Simulation summary

detailed balance with unit sticking on optB88-vdW//rev-vdW-DF2 gives Al(CH3)I2 adsorbed on Mo(110) (remark: the same calculation in rev-vdW-DF2 missed its lab check on binding energies; a bond is so stretched that an adsorbate may be little more than its pieces; a pose with a barely broken bond is lower; some starts fell apart, so it may be short-lived) a log10(k_des/s⁻¹) at 200 °C of -24.3, a log10(k_des/s⁻¹) at 300 °C of -17.1 and a log10(k_des/s⁻¹) at 400 °C of -12.0.

detailed balance with unit sticking on RPBE//rev-vdW-DF2 gives RuO3 on Ru(10-15) (remark: the same calculation in rev-vdW-DF2 missed its lab check on binding energies) a log10(k_des/s⁻¹) at 200 °C of -32.3, a log10(k_des/s⁻¹) at 300 °C of -23.5 and a log10(k_des/s⁻¹) at 400 °C of -17.3.

detailed balance with unit sticking on r²SCAN+rVV10//rev-vdW-DF2 gives SiF3N(CH3)2 adsorbed on Si-terminated tetragonal MoSi2(112) (remark: the same calculation in rev-vdW-DF2 missed its lab check on binding energies) a log10(k_des/s⁻¹) at 200 °C of 8.4, a log10(k_des/s⁻¹) at 300 °C of 10.0 and a log10(k_des/s⁻¹) at 400 °C of 11.1.